GLLB-SC run on K3Cu3As2 [R-3m, no. 166] finished: mh* (harmonic average over directions) = 0.982 m0
r²SCAN run on Ti8N5 [P-4m2], -0.75% biaxial strain in the (100) plane finished: unit cell dimension c = 8.530 Å, density = 5.030 g/cc, ⟨dNN⟩ = 2.043 Å, minimum distance from N to its nearest neighbors = 1.994 Å, longest center-to-vertex distance in the N coordination polyhedron = 2.185 Å, ε⊥ (normal to the (100) plane) = 0.748 %
GGA-PBE run on BaSrSn [Imm2, no. 44] finished: DOS near EF (about ±0.2 eV) = 1.060 states/eV per atom
r²SCAN run on Zn2Cr3MnO8 [C2/m] finished: net magnetic moment μ = 0.07 μB/atom
r²SCAN run on ScInN2 [C2/m], -0.75% biaxial strain in the (001) plane finished: calculated minimum direct band gap = 1.946 eV
r²SCAN+rVV10 run on copper(II) fluoride (CuF2) [Pbca, no. 61] (remark: not the ground state) finished: net magnetic moment μ = 0.33 μB/atom
DFT-LDA run on RhP4 [Immm, no. 71] finished: DOS near EF (about ±0.2 eV) = 0.326 states/eV per atom
r²SCAN+rVV10 run on HfMoN2 [P-3m1, no. 164], (11-20) biaxial strain, ε = +2% (remark: doubtful) finished: average vF = 3.328 10⁵ m/s